Calculated properties

DFT (PBE) gives HfIrSi (space group I41md) a net moment of 0.0 μB/atom.
r2SCAN meta-GGA predicts that Li9Zn2P2F7 (space group Imm2) has a net moment of 0.0 μB/atom.
r²SCAN+rVV10 gives CuZn3Te3Br (space group R3m) a net moment of 0.0 μB/atom.
HSE06 hybrid DFT gives Li4WO5 (space group I4) a net moment of 0.0 μB/atom.